sX-LDA run on rhombohedral LiCa2AgBr6 (space group R3), ε_[1-100] = +3%, uniaxial finished: computed minimum vertical band gap = 4.360 eV
HSE06 run on K2ZnGeCl6 (space group R3), +1.5% biaxial strain in the (10-10) plane finished: computed minimum vertical band gap = 4.914 eV, total energy per atom referenced to zero strain = 0.503 meV/atom, average in-plane stress (tensile positive) = 0.152 GPa
HSE06 run on tetragonal LaSi2TaO8 (space group I-4) finished: computed minimum vertical band gap = 4.787 eV
HSE06 run on rhombohedral In2GaAl2P5 (space group R3m), under an applied pressure of 1 GPa finished: computed minimum vertical band gap = 1.937 eV
HSE06 run on ScAlSe2O6F2 (space group Pm) finished: computed minimum vertical band gap = 5.272 eV
TPSSh run on CuPF6 (space group Fm-3m) finished: computed minimum vertical band gap = 2.057 eV
TASK run on tetragonal MgHgZn2Se4 (space group P-4m2), -1.5% (001) biaxial strain finished: computed minimum vertical band gap = 1.988 eV
revTPSS run on monoclinic Sr6S5 (space group C2/m) finished: computed minimum vertical band gap = 0.222 eV